| formula | space group | case | functional | result |
|---|---|---|---|---|
| CsO₄Cl | P4₂/nmc | - | r2SCAN+D4 | calculated direct gap E_g,dir 6.385 eV |
| AgZnNbO₄ | I-4 | - | SG4 | atomic volume 16.3 Å^3/atom |
| MnPtCo₃Ni₃ | Amm2 | - | BEEF-vdW | electronic density of states near the Fermi level (within about 0.2 eV) 1.089 states/eV per atom; spin polarisation of the electronic states near the Fermi level -42.72 %; maximum local spin moment 3.185 Bohr magnetons |
| Ag4Hg2Sn2SOTe6 | Cm | - | DFT-r2SCAN | E_f -0.23 eV/atom |
| VPd3 | P63/mmc | +1.5% biaxial strain in the (0001) plane | rVV10 | magnetic moment 0.29 μB/atom |
| C₁₄H₁₆Cl₂N₂O₆ | P-1 | at 1.5 GPa | r2SCAN+rVV10 | calculated direct gap E_g,dir 1.606 eV |
| CoTaMo₄ | Cmmm | - | DFT-PBEsol | calculated E_g 0.00 eV |
| Lu₃SnC | Pm-3m | - | DFT-r2SCAN | atomic volume 21.3 Å^3/atom |